{"formula": "Si2SeS3", "sg": "Cm", "xc": "r2SCAN+rVV10", "volume [Å³/atom]": 25.4}